- TaWCSi in R3m, -2% biaxial strain in the (0001) plane: PET-MAD-S 1.6 (machine-learned potential) average volume per atom 13.1 Å³/atom